Compound, Symmetry, System, Functional, Result
ordered W0.5Mo0.5SeS, P-6m2, temperature: 300, "Boltzmann equation in PET-OMAD, on a structure that the potential relaxed and DFT didn't", "mean lattice thermal conductivity at 300 K by the Boltzmann equation in a learned potential 72.40 W/(m K); mean lattice thermal conductivity with one isotope of each element at 300 K by the Boltzmann equation in a learned potential 86.46 W/(m K); mean width of the phonons, as a share of their frequency, at 300 K by the Boltzmann equation in a learned potential 0.30 %; share of the lattice thermal conductivity that is tunnelling between modes at 300 K by the Boltzmann equation in a learned potential 0.00 %; share of the heat-carrying phonons' scattering that is by four-phonon collisions at 300 K by the Boltzmann equation in a learned potential 4.0 %; free path beyond which half of the heat is carried at 300 K by the Boltzmann equation in a learned potential 244.5 nm"
Zn2AsN3, Imm2, temperature: 300, "Boltzmann equation in PET-MAD, on a structure that the potential relaxed and DFT didn't", "mean lattice thermal conductivity at 300 K by the Boltzmann equation in a learned potential 45.83 W/(m K); lattice thermal conductivity in its best direction at 300 K by the Boltzmann equation in a learned potential 48.55 W/(m K); lattice thermal conductivity in its worst direction at 300 K by the Boltzmann equation in a learned potential 44.10 W/(m K); ratio of the best direction's lattice thermal conductivity to the worst's at 300 K by the Boltzmann equation in a learned potential 1.10; mean lattice thermal conductivity with one isotope of each element at 300 K by the Boltzmann equation in a learned potential 49.16 W/(m K); mean width of the phonons, as a share of their frequency, at 300 K by the Boltzmann equation in a learned potential 0.75 %"
SnGeTe2, R3m, temperature: 300, "Boltzmann equation in PET-MAD, on a structure that the potential relaxed and DFT didn't", "mean lattice thermal conductivity at 300 K by the Boltzmann equation in a learned potential 1.64 W/(m K); lattice thermal conductivity in its best direction at 300 K by the Boltzmann equation in a learned potential 1.88 W/(m K); lattice thermal conductivity in its worst direction at 300 K by the Boltzmann equation in a learned potential 1.16 W/(m K); ratio of the best direction's lattice thermal conductivity to the worst's at 300 K by the Boltzmann equation in a learned potential 1.63; mean lattice thermal conductivity with one isotope of each element at 300 K by the Boltzmann equation in a learned potential 1.66 W/(m K); mean width of the phonons, as a share of their frequency, at 300 K by the Boltzmann equation in a learned potential 2.89 %"
ZnGa2GeN4, Pmn21, "temperature: 300, grain: 20", "Boltzmann equation in PET-MAD, on a structure that the potential relaxed and DFT didn't", "mean lattice thermal conductivity at 300 K by the Boltzmann equation in a learned potential 92.29 W/(m K); lattice thermal conductivity in its best direction at 300 K by the Boltzmann equation in a learned potential 94.85 W/(m K); lattice thermal conductivity in its worst direction at 300 K by the Boltzmann equation in a learned potential 88.84 W/(m K); ratio of the best direction's lattice thermal conductivity to the worst's at 300 K by the Boltzmann equation in a learned potential 1.07; mean lattice thermal conductivity with one isotope of each element at 300 K by the Boltzmann equation in a learned potential 101.47 W/(m K); mean width of the phonons, as a share of their frequency, at 300 K by the Boltzmann equation in a learned potential 0.45 %"
Y3CoO6, R-3, temperature: 300, "Boltzmann equation in PET-MAD, on a structure that the potential relaxed and DFT didn't", "mean lattice thermal conductivity at 300 K by the Boltzmann equation in a learned potential 10.16 W/(m K); lattice thermal conductivity in its best direction at 300 K by the Boltzmann equation in a learned potential 11.09 W/(m K); lattice thermal conductivity in its worst direction at 300 K by the Boltzmann equation in a learned potential 8.30 W/(m K); ratio of the best direction's lattice thermal conductivity to the worst's at 300 K by the Boltzmann equation in a learned potential 1.34; mean lattice thermal conductivity with one isotope of each element at 300 K by the Boltzmann equation in a learned potential 10.16 W/(m K); mean width of the phonons, as a share of their frequency, at 300 K by the Boltzmann equation in a learned potential 1.34 %"
Dy2O3, Ia-3, temperature: 300, "Boltzmann equation in PET-OMat, on a structure that the potential relaxed and DFT didn't", "mean lattice thermal conductivity at 300 K by the Boltzmann equation in a learned potential 10.68 W/(m K); lattice thermal conductivity in its best direction at 300 K by the Boltzmann equation in a learned potential 10.68 W/(m K); lattice thermal conductivity in its worst direction at 300 K by the Boltzmann equation in a learned potential 10.68 W/(m K); ratio of the best direction's lattice thermal conductivity to the worst's at 300 K by the Boltzmann equation in a learned potential 1.00; mean lattice thermal conductivity with one isotope of each element at 300 K by the Boltzmann equation in a learned potential 10.71 W/(m K); mean width of the phonons, as a share of their frequency, at 300 K by the Boltzmann equation in a learned potential 1.60 %"
Cd4SiAs4, P21, temperature: 300, "Boltzmann equation in PET-MAD, on a structure that the potential relaxed and DFT didn't", "mean lattice thermal conductivity at 300 K by the Boltzmann equation in a learned potential 0.28 W/(m K); lattice thermal conductivity in its best direction at 300 K by the Boltzmann equation in a learned potential 0.31 W/(m K); lattice thermal conductivity in its worst direction at 300 K by the Boltzmann equation in a learned potential 0.24 W/(m K); ratio of the best direction's lattice thermal conductivity to the worst's at 300 K by the Boltzmann equation in a learned potential 1.28; mean lattice thermal conductivity with one isotope of each element at 300 K by the Boltzmann equation in a learned potential 0.28 W/(m K); mean width of the phonons, as a share of their frequency, at 300 K by the Boltzmann equation in a learned potential 7.89 %"
Sn3As4, P-43m, temperature: 300, "Boltzmann equation in PET-MAD, on a structure that the potential relaxed and DFT didn't", "mean lattice thermal conductivity at 300 K by the Boltzmann equation in a learned potential 11.10 W/(m K); lattice thermal conductivity in its best direction at 300 K by the Boltzmann equation in a learned potential 11.10 W/(m K); lattice thermal conductivity in its worst direction at 300 K by the Boltzmann equation in a learned potential 11.10 W/(m K); ratio of the best direction's lattice thermal conductivity to the worst's at 300 K by the Boltzmann equation in a learned potential 1.00; mean lattice thermal conductivity with one isotope of each element at 300 K by the Boltzmann equation in a learned potential 11.57 W/(m K); mean width of the phonons, as a share of their frequency, at 300 K by the Boltzmann equation in a learned potential 0.50 %"
K10Ni4CoO10, I4/m, temperature: 300, "Boltzmann equation in PET-OMat, on a structure that the potential relaxed and DFT didn't", "mean lattice thermal conductivity at 300 K by the Boltzmann equation in a learned potential 1.82 W/(m K); lattice thermal conductivity in its best direction at 300 K by the Boltzmann equation in a learned potential 2.35 W/(m K); lattice thermal conductivity in its worst direction at 300 K by the Boltzmann equation in a learned potential 1.55 W/(m K); ratio of the best direction's lattice thermal conductivity to the worst's at 300 K by the Boltzmann equation in a learned potential 1.51; mean lattice thermal conductivity with one isotope of each element at 300 K by the Boltzmann equation in a learned potential 1.82 W/(m K); mean width of the phonons, as a share of their frequency, at 300 K by the Boltzmann equation in a learned potential 6.32 %"
B3 MgSe, -, "temperature: 300, grain: 20", "Boltzmann equation in PET-MAD, on a structure that the potential relaxed and DFT didn't", "mean lattice thermal conductivity at 300 K by the Boltzmann equation in a learned potential 24.75 W/(m K); lattice thermal conductivity in its best direction at 300 K by the Boltzmann equation in a learned potential 24.75 W/(m K); lattice thermal conductivity in its worst direction at 300 K by the Boltzmann equation in a learned potential 24.75 W/(m K); ratio of the best direction's lattice thermal conductivity to the worst's at 300 K by the Boltzmann equation in a learned potential 1.00; mean lattice thermal conductivity with one isotope of each element at 300 K by the Boltzmann equation in a learned potential 27.62 W/(m K); mean width of the phonons, as a share of their frequency, at 300 K by the Boltzmann equation in a learned potential 0.67 %"
ScAlO3, Pnma, temperature: 300, "Boltzmann equation in PET-MAD, on a structure that the potential relaxed and DFT didn't", "mean lattice thermal conductivity at 300 K by the Boltzmann equation in a learned potential 11.85 W/(m K); lattice thermal conductivity in its best direction at 300 K by the Boltzmann equation in a learned potential 12.93 W/(m K); lattice thermal conductivity in its worst direction at 300 K by the Boltzmann equation in a learned potential 11.21 W/(m K); ratio of the best direction's lattice thermal conductivity to the worst's at 300 K by the Boltzmann equation in a learned potential 1.15; mean lattice thermal conductivity with one isotope of each element at 300 K by the Boltzmann equation in a learned potential 11.85 W/(m K); mean width of the phonons, as a share of their frequency, at 300 K by the Boltzmann equation in a learned potential 1.16 %"
ZnGeN2, I-42d, temperature: 300, "Boltzmann equation in PET-MAD, on a structure that the potential relaxed and DFT didn't", "mean lattice thermal conductivity at 300 K by the Boltzmann equation in a learned potential 64.10 W/(m K); lattice thermal conductivity in its best direction at 300 K by the Boltzmann equation in a learned potential 67.41 W/(m K); lattice thermal conductivity in its worst direction at 300 K by the Boltzmann equation in a learned potential 62.44 W/(m K); ratio of the best direction's lattice thermal conductivity to the worst's at 300 K by the Boltzmann equation in a learned potential 1.08; mean lattice thermal conductivity with one isotope of each element at 300 K by the Boltzmann equation in a learned potential 70.67 W/(m K); mean width of the phonons, as a share of their frequency, at 300 K by the Boltzmann equation in a learned potential 0.62 %"
HgP2, Pna21, temperature: 300, "Boltzmann equation in PET-MAD, on a structure that the potential relaxed and DFT didn't", "mean lattice thermal conductivity at 300 K by the Boltzmann equation in a learned potential 1.29 W/(m K); lattice thermal conductivity in its best direction at 300 K by the Boltzmann equation in a learned potential 1.56 W/(m K); lattice thermal conductivity in its worst direction at 300 K by the Boltzmann equation in a learned potential 1.09 W/(m K); ratio of the best direction's lattice thermal conductivity to the worst's at 300 K by the Boltzmann equation in a learned potential 1.44; mean lattice thermal conductivity with one isotope of each element at 300 K by the Boltzmann equation in a learned potential 1.30 W/(m K); mean width of the phonons, as a share of their frequency, at 300 K by the Boltzmann equation in a learned potential 2.79 %"
ZnTeO3, Pbca, temperature: 300, "Boltzmann equation in PET-OMat, on a structure that the potential relaxed and DFT didn't", "mean lattice thermal conductivity at 300 K by the Boltzmann equation in a learned potential 1.01 W/(m K); lattice thermal conductivity in its best direction at 300 K by the Boltzmann equation in a learned potential 1.18 W/(m K); lattice thermal conductivity in its worst direction at 300 K by the Boltzmann equation in a learned potential 0.76 W/(m K); ratio of the best direction's lattice thermal conductivity to the worst's at 300 K by the Boltzmann equation in a learned potential 1.55; mean lattice thermal conductivity with one isotope of each element at 300 K by the Boltzmann equation in a learned potential 1.01 W/(m K); mean width of the phonons, as a share of their frequency, at 300 K by the Boltzmann equation in a learned potential 5.81 %"
Ca3MgC4O12, P21, temperature: 300, "Boltzmann equation in PET-MAD, on a structure that the potential relaxed and DFT didn't", "mean lattice thermal conductivity at 300 K by the Boltzmann equation in a learned potential 1.75 W/(m K); lattice thermal conductivity in its best direction at 300 K by the Boltzmann equation in a learned potential 2.20 W/(m K); lattice thermal conductivity in its worst direction at 300 K by the Boltzmann equation in a learned potential 1.40 W/(m K); ratio of the best direction's lattice thermal conductivity to the worst's at 300 K by the Boltzmann equation in a learned potential 1.57; mean lattice thermal conductivity with one isotope of each element at 300 K by the Boltzmann equation in a learned potential 1.78 W/(m K); mean width of the phonons, as a share of their frequency, at 300 K by the Boltzmann equation in a learned potential 3.50 %"
K2Mg4SiAs2, I4/mmm, temperature: 300, "Boltzmann equation in PET-MAD, on a structure that the potential relaxed and DFT didn't", "mean lattice thermal conductivity at 300 K by the Boltzmann equation in a learned potential 4.57 W/(m K); lattice thermal conductivity in its best direction at 300 K by the Boltzmann equation in a learned potential 6.04 W/(m K); lattice thermal conductivity in its worst direction at 300 K by the Boltzmann equation in a learned potential 1.63 W/(m K); ratio of the best direction's lattice thermal conductivity to the worst's at 300 K by the Boltzmann equation in a learned potential 3.70; mean lattice thermal conductivity with one isotope of each element at 300 K by the Boltzmann equation in a learned potential 4.66 W/(m K); mean width of the phonons, as a share of their frequency, at 300 K by the Boltzmann equation in a learned potential 1.39 %"
Ca2LaInTe4, I4/mmm, temperature: 300, "Boltzmann equation in PET-MAD, on a structure that the potential relaxed and DFT didn't", "mean lattice thermal conductivity at 300 K by the Boltzmann equation in a learned potential 2.91 W/(m K); lattice thermal conductivity in its best direction at 300 K by the Boltzmann equation in a learned potential 3.20 W/(m K); lattice thermal conductivity in its worst direction at 300 K by the Boltzmann equation in a learned potential 2.32 W/(m K); ratio of the best direction's lattice thermal conductivity to the worst's at 300 K by the Boltzmann equation in a learned potential 1.38; mean lattice thermal conductivity with one isotope of each element at 300 K by the Boltzmann equation in a learned potential 2.93 W/(m K); mean width of the phonons, as a share of their frequency, at 300 K by the Boltzmann equation in a learned potential 2.68 %"
LaBO3, P21/m, temperature: 300, "Boltzmann equation in PET-MAD, on a structure that the potential relaxed and DFT didn't", "mean lattice thermal conductivity at 300 K by the Boltzmann equation in a learned potential 1.31 W/(m K); lattice thermal conductivity in its best direction at 300 K by the Boltzmann equation in a learned potential 1.48 W/(m K); lattice thermal conductivity in its worst direction at 300 K by the Boltzmann equation in a learned potential 1.03 W/(m K); ratio of the best direction's lattice thermal conductivity to the worst's at 300 K by the Boltzmann equation in a learned potential 1.43; mean lattice thermal conductivity with one isotope of each element at 300 K by the Boltzmann equation in a learned potential 1.32 W/(m K); mean width of the phonons, as a share of their frequency, at 300 K by the Boltzmann equation in a learned potential 3.90 %"
Fe3Ga2Si3, P-1, temperature: 300, "Boltzmann equation in PET-MAD, on a structure that the potential relaxed and DFT didn't", "mean lattice thermal conductivity at 300 K by the Boltzmann equation in a learned potential 6.90 W/(m K); lattice thermal conductivity in its best direction at 300 K by the Boltzmann equation in a learned potential 7.63 W/(m K); lattice thermal conductivity in its worst direction at 300 K by the Boltzmann equation in a learned potential 5.95 W/(m K); ratio of the best direction's lattice thermal conductivity to the worst's at 300 K by the Boltzmann equation in a learned potential 1.28; mean lattice thermal conductivity with one isotope of each element at 300 K by the Boltzmann equation in a learned potential 7.00 W/(m K); mean width of the phonons, as a share of their frequency, at 300 K by the Boltzmann equation in a learned potential 0.96 %"
CsZn2ScO4, P63/mmc, temperature: 300, "Boltzmann equation in PET-MAD, on a structure that the potential relaxed and DFT didn't", "mean lattice thermal conductivity at 300 K by the Boltzmann equation in a learned potential 8.84 W/(m K); lattice thermal conductivity in its best direction at 300 K by the Boltzmann equation in a learned potential 9.29 W/(m K); lattice thermal conductivity in its worst direction at 300 K by the Boltzmann equation in a learned potential 7.93 W/(m K); ratio of the best direction's lattice thermal conductivity to the worst's at 300 K by the Boltzmann equation in a learned potential 1.17; mean lattice thermal conductivity with one isotope of each element at 300 K by the Boltzmann equation in a learned potential 8.94 W/(m K); mean width of the phonons, as a share of their frequency, at 300 K by the Boltzmann equation in a learned potential 2.54 %"
ZnTiN2, P-4m2, "temperature: 300, grain: 20", "Boltzmann equation in PET-MAD, on a structure that the potential relaxed and DFT didn't", "mean lattice thermal conductivity at 300 K by the Boltzmann equation in a learned potential 42.94 W/(m K); lattice thermal conductivity in its best direction at 300 K by the Boltzmann equation in a learned potential 47.71 W/(m K); lattice thermal conductivity in its worst direction at 300 K by the Boltzmann equation in a learned potential 33.38 W/(m K); ratio of the best direction's lattice thermal conductivity to the worst's at 300 K by the Boltzmann equation in a learned potential 1.43; mean lattice thermal conductivity with one isotope of each element at 300 K by the Boltzmann equation in a learned potential 45.80 W/(m K); mean width of the phonons, as a share of their frequency, at 300 K by the Boltzmann equation in a learned potential 0.89 %"
CrSnAsO6, P312, temperature: 300, "Boltzmann equation in PET-OMat, on a structure that the potential relaxed and DFT didn't", "mean lattice thermal conductivity at 300 K by the Boltzmann equation in a learned potential 22.44 W/(m K); lattice thermal conductivity in its best direction at 300 K by the Boltzmann equation in a learned potential 22.65 W/(m K); lattice thermal conductivity in its worst direction at 300 K by the Boltzmann equation in a learned potential 22.02 W/(m K); ratio of the best direction's lattice thermal conductivity to the worst's at 300 K by the Boltzmann equation in a learned potential 1.03; mean lattice thermal conductivity with one isotope of each element at 300 K by the Boltzmann equation in a learned potential 22.88 W/(m K); mean width of the phonons, as a share of their frequency, at 300 K by the Boltzmann equation in a learned potential 0.80 %"
Cs4Mg7In2Sn2Sb12, P23, temperature: 300, "Boltzmann equation in PET-MAD, on a structure that the potential relaxed and DFT didn't", "mean lattice thermal conductivity at 300 K by the Boltzmann equation in a learned potential 0.20 W/(m K); lattice thermal conductivity in its best direction at 300 K by the Boltzmann equation in a learned potential 0.20 W/(m K); lattice thermal conductivity in its worst direction at 300 K by the Boltzmann equation in a learned potential 0.20 W/(m K); ratio of the best direction's lattice thermal conductivity to the worst's at 300 K by the Boltzmann equation in a learned potential 1.00; mean lattice thermal conductivity with one isotope of each element at 300 K by the Boltzmann equation in a learned potential 0.20 W/(m K); mean width of the phonons, as a share of their frequency, at 300 K by the Boltzmann equation in a learned potential 7.44 %"
LaZnPO, P4/nmm, temperature: 300, "Boltzmann equation in PET-MAD, on a structure that the potential relaxed and DFT didn't", "mean lattice thermal conductivity at 300 K by the Boltzmann equation in a learned potential 7.93 W/(m K); lattice thermal conductivity in its best direction at 300 K by the Boltzmann equation in a learned potential 10.15 W/(m K); lattice thermal conductivity in its worst direction at 300 K by the Boltzmann equation in a learned potential 3.50 W/(m K); ratio of the best direction's lattice thermal conductivity to the worst's at 300 K by the Boltzmann equation in a learned potential 2.90; mean lattice thermal conductivity with one isotope of each element at 300 K by the Boltzmann equation in a learned potential 8.07 W/(m K); mean width of the phonons, as a share of their frequency, at 300 K by the Boltzmann equation in a learned potential 1.77 %"
ReAlGe, I4mm, temperature: 300, "Boltzmann equation in PET-MAD, on a structure that the potential relaxed and DFT didn't", "mean lattice thermal conductivity at 300 K by the Boltzmann equation in a learned potential 20.23 W/(m K); lattice thermal conductivity in its best direction at 300 K by the Boltzmann equation in a learned potential 20.49 W/(m K); lattice thermal conductivity in its worst direction at 300 K by the Boltzmann equation in a learned potential 20.10 W/(m K); ratio of the best direction's lattice thermal conductivity to the worst's at 300 K by the Boltzmann equation in a learned potential 1.02; mean lattice thermal conductivity with one isotope of each element at 300 K by the Boltzmann equation in a learned potential 20.80 W/(m K); mean width of the phonons, as a share of their frequency, at 300 K by the Boltzmann equation in a learned potential 0.65 %"
RbBaBi, P-62m, temperature: 300, "Boltzmann equation in PET-MAD, on a structure that the potential relaxed and DFT didn't", "mean lattice thermal conductivity at 300 K by the Boltzmann equation in a learned potential 0.51 W/(m K); lattice thermal conductivity in its best direction at 300 K by the Boltzmann equation in a learned potential 0.53 W/(m K); lattice thermal conductivity in its worst direction at 300 K by the Boltzmann equation in a learned potential 0.49 W/(m K); ratio of the best direction's lattice thermal conductivity to the worst's at 300 K by the Boltzmann equation in a learned potential 1.08; mean lattice thermal conductivity with one isotope of each element at 300 K by the Boltzmann equation in a learned potential 0.51 W/(m K); mean width of the phonons, as a share of their frequency, at 300 K by the Boltzmann equation in a learned potential 4.12 %"
ZnSi2S, Pmm2, temperature: 300, "Boltzmann equation in PET-MAD, on a structure that the potential relaxed and DFT didn't", "mean lattice thermal conductivity at 300 K by the Boltzmann equation in a learned potential 15.35 W/(m K); mean lattice thermal conductivity with one isotope of each element at 300 K by the Boltzmann equation in a learned potential 16.10 W/(m K); mean width of the phonons, as a share of their frequency, at 300 K by the Boltzmann equation in a learned potential 1.06 %; share of the lattice thermal conductivity that is tunnelling between modes at 300 K by the Boltzmann equation in a learned potential 2.08 %; share of the heat-carrying phonons' scattering that is by four-phonon collisions at 300 K by the Boltzmann equation in a learned potential 10.8 %; free path beyond which half of the heat is carried at 300 K by the Boltzmann equation in a learned potential 144.7 nm"
LiAl2AsS2, I-4, temperature: 300, "Boltzmann equation in PET-MAD, on a structure that the potential relaxed and DFT didn't", "mean lattice thermal conductivity at 300 K by the Boltzmann equation in a learned potential 17.22 W/(m K); lattice thermal conductivity in its best direction at 300 K by the Boltzmann equation in a learned potential 17.40 W/(m K); lattice thermal conductivity in its worst direction at 300 K by the Boltzmann equation in a learned potential 17.13 W/(m K); ratio of the best direction's lattice thermal conductivity to the worst's at 300 K by the Boltzmann equation in a learned potential 1.02; mean lattice thermal conductivity with one isotope of each element at 300 K by the Boltzmann equation in a learned potential 17.31 W/(m K); mean width of the phonons, as a share of their frequency, at 300 K by the Boltzmann equation in a learned potential 0.64 %"
K5CaCu5O6, C2/m, temperature: 300, "Boltzmann equation in PET-MAD, on a structure that the potential relaxed and DFT didn't", "mean lattice thermal conductivity at 300 K by the Boltzmann equation in a learned potential 1.86 W/(m K); lattice thermal conductivity in its best direction at 300 K by the Boltzmann equation in a learned potential 2.26 W/(m K); lattice thermal conductivity in its worst direction at 300 K by the Boltzmann equation in a learned potential 1.49 W/(m K); ratio of the best direction's lattice thermal conductivity to the worst's at 300 K by the Boltzmann equation in a learned potential 1.51; mean lattice thermal conductivity with one isotope of each element at 300 K by the Boltzmann equation in a learned potential 1.86 W/(m K); mean width of the phonons, as a share of their frequency, at 300 K by the Boltzmann equation in a learned potential 2.73 %"
Ta3NbB4O16, P-4m2, "temperature: 300, grain: 20", "Boltzmann equation in PET-MAD, on a structure that the potential relaxed and DFT didn't", "mean lattice thermal conductivity at 300 K by the Boltzmann equation in a learned potential 32.01 W/(m K); lattice thermal conductivity in its best direction at 300 K by the Boltzmann equation in a learned potential 35.01 W/(m K); lattice thermal conductivity in its worst direction at 300 K by the Boltzmann equation in a learned potential 30.50 W/(m K); ratio of the best direction's lattice thermal conductivity to the worst's at 300 K by the Boltzmann equation in a learned potential 1.15; mean lattice thermal conductivity with one isotope of each element at 300 K by the Boltzmann equation in a learned potential 32.12 W/(m K); mean width of the phonons, as a share of their frequency, at 300 K by the Boltzmann equation in a learned potential 0.72 %"
Ca2Mg2AlON3, P3m1, "temperature: 300, grain: 20", "Boltzmann equation in PET-MAD, on a structure that the potential relaxed and DFT didn't", "mean lattice thermal conductivity at 300 K by the Boltzmann equation in a learned potential 12.83 W/(m K); lattice thermal conductivity in its best direction at 300 K by the Boltzmann equation in a learned potential 15.53 W/(m K); lattice thermal conductivity in its worst direction at 300 K by the Boltzmann equation in a learned potential 7.42 W/(m K); ratio of the best direction's lattice thermal conductivity to the worst's at 300 K by the Boltzmann equation in a learned potential 2.09; mean lattice thermal conductivity with one isotope of each element at 300 K by the Boltzmann equation in a learned potential 13.11 W/(m K); mean width of the phonons, as a share of their frequency, at 300 K by the Boltzmann equation in a learned potential 1.30 %"
NaCuO2, Cmcm, temperature: 300, "Boltzmann equation in PET-MAD, on a structure that the potential relaxed and DFT didn't", "mean lattice thermal conductivity at 300 K by the Boltzmann equation in a learned potential 12.51 W/(m K); lattice thermal conductivity in its best direction at 300 K by the Boltzmann equation in a learned potential 29.69 W/(m K); lattice thermal conductivity in its worst direction at 300 K by the Boltzmann equation in a learned potential 3.50 W/(m K); ratio of the best direction's lattice thermal conductivity to the worst's at 300 K by the Boltzmann equation in a learned potential 8.49; mean lattice thermal conductivity with one isotope of each element at 300 K by the Boltzmann equation in a learned potential 12.60 W/(m K); mean width of the phonons, as a share of their frequency, at 300 K by the Boltzmann equation in a learned potential 2.38 %"